Simulation summary

compound  space group  case  theory  result
FeNZr₃  Cmcm, no. 63  (110) surface plane, film thickness 12.5 Å  DFT-LDA  density of electronic states g(E) within roughly 0.2 eV on either side of the Fermi level 0.765 states/eV per atom
Ni₅Pd  P6̄2m, no. 189  -  GGA-PBEsol  density of electronic states g(E) within roughly 0.2 eV on either side of the Fermi level 1.958 states/eV per atom; spin polarisation near the Fermi level -83.74 %; shear modulus (VRH average) 73.84 GPa; isotropic Young's modulus in the Voigt–Reuss–Hill (VRH) scheme 199.2 GPa; elastic constant C11 332.7 GPa; elastic constant C12 172.7 GPa
AuCu3-type Tl₃Y  -  -  DFT-LDA  density of electronic states g(E) within roughly 0.2 eV on either side of the Fermi level 0.488 states/eV per atom; mean Fermi velocity ⟨vF⟩ 6.782 10⁵ m/s
Mo₂V  C2/m, no. 12  (001) surface plane, film thickness 8.7 Å  DFT-LDA  density of electronic states g(E) within roughly 0.2 eV on either side of the Fermi level 0.793 states/eV per atom